crystal  space group  system  functional  result  observed
SnHf3O8  P3m1  -  GGA-PBEsol  theoretical band gap 4.0 eV  -
AsSbSeTe₂  Cm, no. 8  -  PET-MAD-S 1.6+D3(BJ) (machine-learned potential)  bulk modulus B_0 32 GPa  -
Fe3Co4Ni  Amm2  -  PW91  density of states N(E) averaged over approximately E_F ± 0.2 eV 1.000 states/eV per atom; electron spin polarization in an energy window around E_F -50.61 %; largest single-site spin moment (m_max) 2.490 μ_B  -
VTiSi2  Cmmm  +3% uniaxial strain along [001]  GGA-PBEsol  atomic volume 13 Å³ per atom  -
SiGe  Pmma, no. 51  under biaxial strain of -3% in the (100) plane  Tersoff (force field)  atomic volume 20 Å³ per atom  -
rutile TiO2  P42/mnm  +3% shear strain between [001] and [100]  GGA-PBEsol  direction-averaged optical dielectric constant 7.971; long-wavelength index of refraction (isotropic average) 2.823  unstrained TiO2 (rutile, P42/mnm): electronic permittivity 7.37 (weighted mean over directions), refractive index 2.8 (powder, filler pigment)
ScAgCs₂Cl₆  Fm3̄m, no. 225  -  MACE-MPA-0 (machine-learned potential)  atomic volume 30 Å³ per atom  -
Ni₅Fe₅Y₂  Amm2, no. 38  -  MACE-MPA-0 (machine-learned potential)  bulk modulus B_0 121 GPa  -